First-principles data

1. FeNi6Ge (P4/mmm): GGA-PBEsol (remark: without LO-TO splitting) top zone-centre optical mode 292 cm^-1